Within r²SCAN+rVV10, the band of the rock of CH3 bonded to C (mixed with the Si-O stretch of O bonded to Al and Si; the 2nd highest in wavenumber of 5 such; 3 modes per cell) at the reacting site after the step O-SiMe3* + [AlMe2(OiPr)]2 → O-Al2Me3(OiPr)2* + SiMe4 (earlier: SiMe3(NMe2) binds at O-H and loses NMe2 as HNMe2) on hydroxylated α-cristobalite SiO₂(101) (single silanols, 4.9 OH/nm²) (1.6 nm² cell) (remark: not checked against measurements; the product may have lower forms) is found to have an infrared intensity per cell for polarization perpendicular to the surface of 230 km/mol.